Calculated properties

| Crystal | Space group | Case | Functional | Remark | Isotropic hyperfine coupling constant of ¹⁷⁷Hf [MHz] | ¹⁷⁷Hf dipolar HFC A_dip (A∥ = A_iso + 2A_dip) [MHz] |
|---|---|---|---|---|---|---|
| HfO₂ | Pca2₁, #29 | Sr dopant on a Hf site paired with a Sr dopant on a Hf site (Sr_Hf–Sr_Hf), charge -1, spin 1/2, about C1 symmetry, nucleus: Hf with 7 O at 2.01 to 2.29 Å, 2.09 Å from the atom with the most spin | DD-PBE0 on HSE06 geometries | the electron may be partly the host's own; the isotropic part lacks core polarization | -23.3 | -0.87 |